First-principles data

With rev-vdW-DF2//r²SCAN+rVV10, we obtain for O3 adsorbed on 4H-SiC(0001), with one H on each top Si atom (coverage 1.02 per nm², reacted: split into OH (with H from the surface, on Si) and O2H (with H from the surface, on Si), 1 O-O bond opened) (remark: not checked against measurements; other products may be lower) an E_ads for reactive adsorption from the gas phase (negative if exothermic) of -6.97 eV. With r²SCAN+rVV10, we obtain for adsorbed ZnCl₂ on a bare β-Ga₂O₃ (010) surface (coverage 0.73 per nm², reacted: split into ZnCl (on Ga and O) and Cl (on Ga), 1 Zn-Cl bond opened) (remark: not checked against measurements; the surface is metastable, as it has a lower form; other products may be lower) an E_ads for reactive adsorption from the gas phase (negative if exothermic) of -3.35 eV. Calculations on Si(OEt)4 adsorbed on bare amorphous InGaZnO4 (coverage 0.86 per nm², reacted: split into SiC6H15O3 (on O and Zn) and C2H5O (on Zn), 1 Si-O bond opened) with RPBE-D3//r²SCAN+rVV10 (remark: not checked against measurements; one small patch, and a learned potential made the glass; other products may be lower) yield an E_ads for reactive adsorption from the gas phase (negative if exothermic) of -2.53 eV. Calculations on AlMe2Cl on the (101̄0) face of bare Ru (coverage 1.09 per nm², reacted: split into AlCH3 (on Ru), CH3 (on Ru) and Cl (on Ru), 1 Al-C and 1 Al-Cl bonds opened) with r²SCAN+rVV10 (remark: this method missed its lab check; counts from the monomer, though the vapour can be largely dimers; other products may be lower) yield an E_ads for reactive adsorption from the gas phase (negative if exothermic) of -3.81 eV. With vdW-DF2, we obtain for SiH2(NHtBu)2 adsorbed on bare Mo(110) (coverage 0.65 per nm², reacted: split into SiC8H21N2 (on Mo) and H (on Mo), 1 Si-H bond opened) (remark: the same calculation in r2SCAN+rVV10 missed its lab check; other products may be lower) an E_ads for reactive adsorption from the gas phase (negative if exothermic) of -2.16 eV. Calculations on adsorbed PH₃ on a bare β-Si₃N₄ (0001) surface (coverage 0.67 per nm², reacted: split into PH2 (on Si) and H (on N), 1 P-H bond opened) with HSE06-D3//r²SCAN+rVV10 (remark: not checked against measurements; the surface is metastable, as it has a lower form; other products may be lower) yield an E_ads for reactive adsorption from the gas phase (negative if exothermic) of -2.32 eV. Calculations on CH₂ adsorbate on non-crystalline HfO₂ with an areal density of 6.7 OH groups per nm² (coverage 0.84 per nm², reacted: CH3 (with H from the surface, on O)) with RPBE-D3//r²SCAN+rVV10 (remark: not checked against measurements; one small patch, and a learned potential made the glass; other products may be lower) yield an E_ads for reactive adsorption from the gas phase (negative if exothermic) of -3.91 eV. With ωB97M-V//r²SCAN+rVV10, we obtain for Co(CO)3(NO) adsorbed on Si(100)-(2×1), with one OH and one H on each dimer, and every OH on the same side of the row (coverage 0.85 per nm², reacted: CoC3HNO4 (with H from the surface, on Si)) (remark: not checked against measurements; other products may be lower) an E_ads for reactive adsorption from the gas phase (negative if exothermic) of -2.48 eV. Calculations on SiH4 adsorbed on bare monoclinic ZrO2(-111) (coverage 0.75 per nm², reacted: split into SiH3 (on O) and H (on Zr), 1 Si-H bond opened) with r²SCAN+rVV10 (remark: not checked against measurements; other products may be lower) yield an E_ads for reactive adsorption from the gas phase (negative if exothermic) of -0.81 eV. With HSE06-D3//r²SCAN+rVV10, we obtain for SiCl4 adsorbed on bare hexagonal La2O3(0001) (coverage 0.83 per nm², reacted: split into SiCl3 (on La and O) and Cl (on La), 1 Si-Cl bond opened) (remark: not checked against measurements; other products may be lower) an E_ads for reactive adsorption from the gas phase (negative if exothermic) of -3.23 eV. Calculations on NH2 adsorbed on Ge(100)-(2×1), with one OH and one H on each dimer, and every OH on the same side of the row (coverage 0.78 per nm², reacted: NH3 (with H from the surface, unbound)) with HSE06-D3//r²SCAN+rVV10 (remark: not checked against measurements; other products may be lower) yield an E_ads for reactive adsorption from the gas phase (negative if exothermic) of -2.40 eV. With ωB97M-V//r²SCAN+rVV10, we obtain for WOCl₄ precursor or reactant on an unpassivated α-Al₂O₃(0001) surface (coverage 0.73 per nm², reacted: split into WOCl2 (on Al and O) and 2 × Cl (on Al), 2 W-Cl bonds opened) (remark: not checked against measurements; other products may be lower) an E_ads for reactive adsorption from the gas phase (negative if exothermic) of -3.27 eV.